First-principles data

| Compound | Symmetry | Case | Method | Remark | Surface energy [J m⁻²] |
|---|---|---|---|---|---|
| PtPdSi2 | Pmn21 | (100) surface, 5.3 Å film | GGA-PBEsol | doubtful: it includes the strain energy of another functional's geometry | 1.58 |
| GaSb (gallium antimonide) | - | (110) facet, 10.8 Å thin film | PW91 | doubtful: it includes the strain energy of another functional's geometry | 0.46 |